With r2SCAN, we obtain for Ni₃Cu₂Al₂ in C2/m, monoclinic an electrons per atom (filled shells, Ni 3d) of 8.9, a band centre from the Fermi level (filled shells, Ni 3d) of -1.83 eV, an electrons per atom (filled shells, Cu 3d) of 9.7, a band centre from the Fermi level (filled shells, Cu 3d) of -3.45 eV, an electrons per atom (filled shells, Al 3p) of 2.6 and a band centre from the Fermi level (filled shells, Al 3p) of -4.14 eV. With r2SCAN+rVV10, we obtain for AgRhTe₄ in P2/m, monoclinic an interband ε2 (3 eV) of 16 and an interband ε2 (5 eV) of 5.5. Calculations on Ba₄PdGa in C2/c, monoclinic with r2SCAN yield an electrons per atom (filled shells, Ga 4p) of 3.4 and a band centre from the Fermi level (filled shells, Ga 4p) of -0.72 eV. With r2SCAN, we obtain for La₆C₂NSe₃ in C2/m, monoclinic an interband ε2 (0.5 eV) of 0.63, an interband ε2 (0.75 eV) of 0.15, an interband ε2 (1 eV) of 0.92, an interband ε2 (1.25 eV) of 3.3, an interband ε2 (1.5 eV) of 5.2 and an interband ε2 (2 eV) of 4.2. Calculations on iron(III) oxide in Ia3̄, cubic with r2SCAN+U yield a distance to the next valence band of its spin of 0.00 eV. Calculations on La₂AuC₂ in C2/c, monoclinic with r2SCAN yield a resistivity times mean free path along worst axis of 47.8 ×10⁻¹⁶ Ω m². With r2SCAN, we obtain for TiVFe in Amm2, orthorhombic a magnetic moment of 0.00 μB per atom. Calculations on C₁₆H₁₃ClO₂ in P2₁, monoclinic with HSE06 yield a computed least direct gap of 3.16 eV and a computed band gap with spin-orbit coupling of 2.88 eV. Calculations on PbAl₂SiO₆ in C2/c, monoclinic with r2SCAN yield an electrons per atom (filled shells, Pb 6s) of 1.9, a band centre from the valence band top (filled shells, Pb 6s) of -4.99 eV, an electrons per atom (filled shells, Pb 6p) of 0.8, a band centre from the valence band top (filled shells, Pb 6p) of -2.57 eV, an electrons per atom (filled shells, Al 3p) of 0.7 and a band centre from the valence band top (filled shells, Al 3p) of -3.57 eV. With r2SCAN, we obtain for MgSiB in R3m, rhombohedral a colour CIELAB (L*) of 66, a colour CIELAB (a*) of -3, a colour CIELAB (b*) of -10 and a colour CIELAB (C*) of 11. Calculations on Fe₂Ni₃ in C2/m, monoclinic with r2SCAN yield a width of hyperbolic range of 0.00 eV and a mean interband ε2 from 800 to 2500 nm of 28. With r2SCAN, we obtain for Np(PO₄)F in C2/m, monoclinic a formation energy of -3.16 eV per atom.